DFT results

We ran SCAN on Sc2MnRh3 (space group P-3m1, no. 164) and found that its density of states within about 0.2 eV of the Fermi energy is 0.295 states/eV per atom, its DOS spin polarization near EF is 0.50 % and its largest local magnetic moment (spin contribution) is 4.070 μB. We ran PBE0 on TiSi3O8 (space group P2/m, no. 10) (+1.5% biaxial strain in the (001) plane) and found that its computed bandgap energy is 3.60 eV.